Computed values

At the binary-encounter-Bethe (BEB) theory on Hartree-Fock orbitals with an ωB97M-V threshold level, gaseous Ti(NEtMe)3 (name: tris(ethylmethylamido)titanium) (remark: not checked against measurements) shows a σ_ion (total, electron impact, 8 eV) of 0.226 Å², a σ_ion (total, electron impact, 10 eV) of 0.859 Å² and a σ_ion (total, electron impact, 12 eV) of 1.94 Å².
According to HSE06 on r²SCAN geometries, rutile-phase GeO2 (space group P42/mnm) with 3.12% of the O atoms replaced by H (2.2×10²¹ cm⁻³) (without spin-orbit coupling, periodic arrangement of neutral dopant atoms, undoped bulk r2SCAN cell dimensions) (remark: not checked against measurements; dopant states pin the Fermi level, so the carrier count is an estimate) has an EF − EC (rigid-band approximation, undoped host at the same electron concentration) of 0.979 eV and a N(EF) of the undoped host with rigid bands filled to the same electron concentration of 1.6e+21 per eV per cm³.
At the DD-RSH-CAM level, Cl on As's site in luzonite Ga3AlAs4 (P-43m) (an ordered alloy) shows a nearest-neighbour Cl–Al distance, charge state +2 of 2.36 Å, an off-centre displacement of the Cl atom at charge +2 of 0.14 Å, a nearest-neighbour Cl–Al distance, charge state 0 of 2.24 Å and an off-centre displacement of the Cl atom at charge 0 of 0.97 Å.
At the r²SCAN+rVV10 level, a single tungsten adatom at a close-packed step of Nb(110) (remark: this method missed its lab check on metal adatoms; the adatom is metastable, as it's lower once it enters or rearranges the surface; the slab's magnetism may be an artefact) shows an E_ads(step foot) relative to the gas-phase atom (negative = exothermic) of -6.966 eV.
According to PBEsol ΔSCF on HSE06 geometries, an Al atom (bonded to 1 F at 1.67 Å and 3 N at 1.86 to 1.89 Å; bonded to the added F; 0.9 Å into the Al0.25Ga0.75N from the interface at the metal face (0001) of Al0.25Ga0.75N) at a Ga dangling bond (backed by three N) with added F (charge 0; at the interface at the metal face (0001) of Al0.25Ga0.75N) in a stack of SiO2 on the polar faces of Al0.25Ga0.75N (remark: atoms' shifts narrowly missed their lab check; one small model of the interface; the passivant doesn't stay bonded at the defect; the defect has rebonded away from its first site; the frozen core made Al's shifts 12% off in test molecules) has a change in the same atom's Al 2p binding energy on introducing the defect of -1.00 eV, a ΔEB^initial(Al 2p) vs. the same atom without the defect of -1.25 eV and a final-state contribution to the Al 2p core-level shift relative to the same atom without the defect of 0.25 eV.
At the rev-vdW-DF2//r²SCAN+rVV10 level, the etch step (*N)3Si(NH2) + HCl(g) → (*N)3SiCl + NH3(g) (HCl replacing NH2) on (10-10) face of beta-Si3N4 carrying 4.5 NH2 and 4.5 NH groups per square nanometer (computational cell spanning 1.32 nm² in the surface plane) (remark: not checked against measurements; a proton is already shared or passed in the adsorbed state) shows a pre-reaction adsorption energy (negative = favorable) of -1.47 eV.
According to ωB97X-D3(BJ), the transition state of the gas-phase abstraction Ir(Me-amd)(CO)2 + NH2 → Ir(CH3NC(CH2)NCH3)(CO)2 + NH3 (doublet path; Me-amd: N,N'-dimethylacetamidinate) has an imag. freq. (abs. value) of 1817 1/cm, an overall charge on the first reactant's atoms by Hirshfeld (stockholder) partitioning of 0.01 e and a sum of atomic spin populations over the first reactant of 0.43.
According to HSE06, an O vacancy near the interface of Al2O3 on Ge(001) (6.0 Å into the amorphous Al2O3 from interface 1, the upper (001) face of Ge against Al2O3, at a site bonded to 3 Al) (remark: one site in one model; shallow levels aren't counted; includes a wider rearrangement of the stack; a lower structure may be missing) has an equilibrium charge state for any Fermi level position in the Ge gap of 2 e.
According to PBEsol ΔSCF on HSE06 geometries, a Si atom (bonded to 2 O at 1.62 to 1.63 Å and 2 Ge at 2.36 Å; bonded to the added O; 0.4 Å into the Si0.75Ge0.25 from the Si0.75Ge0.25/SiO2 interface at the channel's lower face) at a Si dangling bond (backed by two Ge and one O) with added OH (charge 0; 0.4 Å into the amorphous SiO2 from the Si0.75Ge0.25/SiO2 interface at the channel's lower face) in a stack of HfO2/SiO2 gate stack on Si0.75Ge0.25(001) biaxially strained to Si (remark: atoms' shifts narrowly missed their lab check; one small model of the interface; the alloy is an ordered stand-in; the frozen core made Si's shifts 12% too large in test molecules) has a Si 2p BE shift (reference: mean line position inside defect-free Si0.75Ge0.25) of 1.40 eV, a Si 2p binding energy shift due to initial-state effects, relative to the line averaged over the Si0.75Ge0.25 interior before the defect is introduced of 0.70 eV and a screening contribution to the Si 2p core-level shift, referenced to the average inside the Si0.75Ge0.25 without the defect of 0.70 eV.
At the RPBE level, a single S atom adsorbed on clean ZrN(100) (remark: the same calculation in r2SCAN+rVV10 missed its lab check on barriers; the program warned about an electronic state) shows an adatom migration barrier for hopping in the most favourable direction of 0.115 eV.
At the transition-state theory on ωB97M-V//r²SCAN+rVV10 level, the reaction O-Hf(NEt2)3* + H → O-Hf(NEt2)2* + HNEt2 (ligand's removal by a hydrogen atom; following O-H* + Hf(NEt2)4 → O-Hf(NEt2)3* + HNEt2; the grafted Hf is bonded to one O and one OH of the surface) on α-cristobalite SiO2(101) with 4.9 single Si-OH groups per nm² (cell cross-section 1.63 nm² parallel to the surface) (remark: not checked against measurements; a lower path may exist) shows a log10 r (r in s⁻¹ per free site), from the gas phase at 1 Torr and 100 °C of -1.4, a log10 r (r in s⁻¹ per free site), from the gas phase at 1 Torr and 200 °C of 0.0, a log10 r (r in s⁻¹ per free site), from the gas phase at 1 Torr and 300 °C of 0.9 and a log10 r (r in s⁻¹ per free site), from the gas phase at 1 Torr and 400 °C of 1.5.
At the r²SCAN ΔSCF on HSE06 geometries level, a Ga atom (bonded to 4 N at 1.87 to 1.99 Å; 3.0 Å from the defect's centre; 1.4 Å into the GaN from the interface at the N face (000-1) of GaN) at a Si dangling bond (backed by three N) (charge 0; spin moment 1 μB; 1.0 Å into the amorphous Si3N4 from the interface at the N face (000-1) of GaN) in a stack of Si3N4 on polar GaN surfaces (remark: atoms' shifts narrowly missed their lab check; one small model of the interface; the mean of any spin-split line) shows a Ga 2p BE shift (reference: mean line position inside defect-free GaN) of 0.00 eV.
At the rev-vdW-DF2//r²SCAN+rVV10 level, the reaction O-H* + AlMe3 → O-AlMe2* + CH4 (first ligand exchange) on monoclinic HfO2(-111) surface, hydroxylated to 2.3 terminal OH nm⁻² and 2.3 bridging OH nm⁻², with 2.3 H2O nm⁻² (cell cross-section 1.31 nm² parallel to the surface) (remark: r2SCAN+rVV10 missed its lab check on barriers) shows a TS energy vs. separated reactants of -0.89 eV and an Ea,rev (from adsorbed products) of 2.13 eV.
According to r2SCAN, aluminum-site arsenic in wurtzite aluminium nitride (P63mc) (N↑ − N↓ equivalent to 0 μB at q = +2 and 1 μB at q = +1) (remark: one charge is never the lowest (negative U); such values missed their lab check) has a structural relaxation energy of the q = +2 state from the atomic positions of the q = +1 state of 1.38 eV, a HR factor, q = +2, starting at the q = +1 geometry of 17, an effective vibrational energy ħΩ of the charge +2 state along the +2/+1 configuration coordinate of 78 meV, a structural relaxation energy of the q = +1 state from the atomic positions of the q = +2 state of 1.27 eV, a HR factor, q = +1, starting at the q = +2 geometry of 18 and an effective vibrational energy ħΩ of the charge +1 state along the +2/+1 configuration coordinate of 65 meV.
At the PBEsol on r²SCAN geometries level, silicon-site lanthanum in dinickel silicide (Ni2Si) (Pnma) (remark: not checked against measurements) shows a dissolution energy of La with elemental bulk La and Si as reference states of 3.64 eV.
At the HSE06 on r²SCAN geometries level, a Ga atom (bonded to 4 O; 3.78 Å from the defect) at interstitial H (charge +1; as a hydroxyl; nearest metals Zn at 2.4 Å, Zn at 2.5 Å, Zn at 2.7 Å, Zn at 2.8 Å and Ga at 3.1 Å) in amorphous 3:1:2 indium-gallium-zinc oxide (remark: such values missed their lab check; a learned potential made the glass; the sign means little, as η is near 1) shows a nuclear quadrupole coupling constant C_Q of ⁷¹Ga of -13.3 MHz.